Computed values

wurtzite-type Al₀.₇₅Sc₀.₂₅N containing O at 6.25% of anion sites and charge-balancing cation vacancies at 2.08% of cation sites, (0001) epitaxial film, +3% biaxial strain, alloy modeled by one Al₃₅Sc₁₂N₄₅O₃ SQS
functional: PBEsol
remark: the same calculation in r2SCAN+rVV10 missed its lab check
high-frequency relative permittivity ε∞ perpendicular to c: 5.13
electronic dielectric constant along [0001]: 5.38

lutetium-doped wurtzite AlN (33.3% of cation sites), zero stress, one Al₃₂Lu₁₆N₄₈ special quasirandom structure (SQS)
functional: r²SCAN+rVV10
remark: this method missed its lab check
high-frequency relative permittivity ε∞ perpendicular to c: 5.02
electronic dielectric constant along [0001]: 5.19

wurtzite AlN with 16.7% Mg and 8.33% Ta on the cation sublattice, (0001) epitaxial film, -2% biaxial strain, alloy modeled by one Al₃₆Mg₈Ta₄N₄₈ SQS
functional: r²SCAN
remark: the same calculation in r2SCAN+rVV10 missed its lab check
high-frequency relative permittivity ε∞ perpendicular to c: 4.53
electronic dielectric constant along [0001]: 4.78

wurtzite GaN with 16.7% Ca and 8.33% Ta on the cation sublattice, zero stress, one Ga₃₆Ca₈Ta₄N₄₈ special quasirandom structure (SQS)
functional: r²SCAN+rVV10
remark: this method missed its lab check
high-frequency relative permittivity ε∞ perpendicular to c: 5.77
electronic dielectric constant along [0001]: 5.87

lanthanum-doped wurtzite AlN (33.3% of cation sites), (0001) epitaxial film, -3% biaxial strain, alloy modeled by one Al₃₂La₁₆N₄₈ SQS
functional: r²SCAN
remark: the same calculation in r2SCAN+rVV10 missed its lab check
high-frequency relative permittivity ε∞ perpendicular to c: 6.00
electronic dielectric constant along [0001]: 6.11

wurtzite AlN with Y on 16.7% of the cation sites, with the dopants filling adjacent basal planes in turn, stress-free, Al40Y8N48 cell
functional: PBEsol
remark: the same calculation in r2SCAN+rVV10 missed its lab check
high-frequency relative permittivity ε∞ perpendicular to c: 5.39
electronic dielectric constant along [0001]: 5.24

gadolinium-doped wurtzite Al₀.₆₇Sc₀.₃₃N (16.7% of cation sites), zero stress, one Al₂₄Sc₁₆Gd₈N₄₈ special quasirandom structure (SQS)
functional: LDA
remark: the same calculation in r2SCAN+rVV10 missed its lab check
high-frequency relative permittivity ε∞ perpendicular to c: 6.04
electronic dielectric constant along [0001]: 6.26

wurtzite AlN with Hf on 2.08% of the cation sites and C on 2.08% of the anion sites, zero stress, one Al₄₇HfCN₄₇ special quasirandom structure (SQS)
functional: r²SCAN+rVV10
remark: this method missed its lab check
high-frequency relative permittivity ε∞ perpendicular to c: 4.31
electronic dielectric constant along [0001]: 4.54

GaN in the wurtzite structure, (0001) film, equibiaxial strain +2% (tensile positive)
functional: LDA
remark: the same calculation in r2SCAN+rVV10 missed its lab check
high-frequency relative permittivity ε∞ perpendicular to c: 5.85
electronic dielectric constant along [0001]: 5.86

wurtzite GaN with La on 16.7% of the cation sites, (0001) film at -2% biaxial strain, one quasi-random Ga40La8N48 cell
functional: r²SCAN+rVV10
remark: this method missed its lab check
high-frequency relative permittivity ε∞ perpendicular to c: 6.11
electronic dielectric constant along [0001]: 6.36

wurtzite AlN with Zn on 12.5% of the cation sites and Zr on 12.5% of the cation sites, stress-free, one quasi-random Al36Zn6Zr6N48 cell
functional: PBEsol
remark: the same calculation in r2SCAN+rVV10 missed its lab check
high-frequency relative permittivity ε∞ perpendicular to c: 5.43
electronic dielectric constant along [0001]: 5.74

wurtzite Al₀.₆₇Sc₀.₃₃N with Hf on 2.08% of the cation sites and C on 2.08% of the anion sites, zero stress, one Al₃₁Sc₁₆HfCN₄₇ special quasirandom structure (SQS)
functional: HSE06
remark: the same calculation in r2SCAN+rVV10 missed its lab check
high-frequency relative permittivity ε∞ perpendicular to c: 4.86
electronic dielectric constant along [0001]: 5.11

wurtzite GaN with 4.17% Sr and 4.17% Sn on the cation sublattice, zero stress, one Ga₄₄Sr₂Sn₂N₄₈ special quasirandom structure (SQS)
functional: LDA
remark: the same calculation in r2SCAN+rVV10 missed its lab check
high-frequency relative permittivity ε∞ perpendicular to c: 5.93
electronic dielectric constant along [0001]: 6.09

wurtzite AlN with 16.7% Mg and 16.7% Hf on the cation sublattice, (0001) epitaxial film, +2% biaxial strain, alloy modeled by one Al₃₂Mg₈Hf₈N₄₈ SQS
functional: PBEsol
remark: the same calculation in r2SCAN+rVV10 missed its lab check
high-frequency relative permittivity ε∞ perpendicular to c: 5.24
electronic dielectric constant along [0001]: 5.59

wurtzite AlN with 8.33% Mg and 8.33% Hf on the cation sublattice, (0001) epitaxial film, +1% biaxial strain, alloy modeled by one Al₄₀Mg₄Hf₄N₄₈ SQS
functional: LDA
remark: the same calculation in r2SCAN+rVV10 missed its lab check
high-frequency relative permittivity ε∞ perpendicular to c: 4.82
electronic dielectric constant along [0001]: 5.11

indium-doped wurtzite Ga₀.₇₅Sc₀.₂₅N (4.17% of cation sites), zero stress, one Ga₃₄Sc₁₂In₂N₄₈ special quasirandom structure (SQS)
functional: HSE06
remark: the same calculation in r2SCAN+rVV10 missed its lab check
high-frequency relative permittivity ε∞ perpendicular to c: 5.35
electronic dielectric constant along [0001]: 5.49